{"compound": "orthorhombic TaAlO4", "space_group": "Pnc2", "method": "DFT (r2SCAN)", "Al 3p electron count per atom (filled states)": 0.6, "occupied Al 3p band center relative to the valence band maximum [eV]": -4.14, "Ta 5d electron count per atom (filled states)": 2.3, "occupied Ta 5d band center relative to the valence band maximum [eV]": -4.30, "O 2p electron count per atom (filled states)": 5.0, "occupied O 2p band center relative to the valence band maximum [eV]": -2.91}
{"compound": "monoclinic InAu3Ca3", "space_group": "C2/m", "method": "DFT (r2SCAN)", "Au 5d electron count per atom (filled states)": 9.8, "Au 5d-band center vs. EF (occupied states) [eV]": -4.78, "In 5s electron count per atom (filled states)": 1.6, "In 5s-band center vs. EF (occupied states) [eV]": -5.46, "In 5p electron count per atom (filled states)": 2.7, "In 5p-band center vs. EF (occupied states) [eV]": -2.59}
{"compound": "monoclinic In3Pd7", "space_group": "C2/m", "method": "DFT (r2SCAN)", "Pd 4d electron count per atom (filled states)": 9.4, "Pd 4d-band center vs. EF (occupied states) [eV]": -2.74, "In 5s electron count per atom (filled states)": 1.1, "In 5s-band center vs. EF (occupied states) [eV]": -6.13, "In 5p electron count per atom (filled states)": 1.9, "In 5p-band center vs. EF (occupied states) [eV]": -3.74}
{"compound": "rhombohedral FeMoY", "space_group": "R-3m", "method": "DFT (r2SCAN)", "Y 4d electron count per atom (filled states)": 2.2, "Y 4d-band center vs. EF (occupied states) [eV]": -1.70, "Mo 4d electron count per atom (filled states)": 5.4, "Mo 4d-band center vs. EF (occupied states) [eV]": -1.89, "Fe 3d electron count per atom (filled states)": 6.7, "Fe 3d-band center vs. EF (occupied states) [eV]": -2.38}